Simulation summary

[r²SCAN+rVV10] C28H22Cl2CuN6O2S2 [P-1]: mean electron effective mass = 15.00 m_e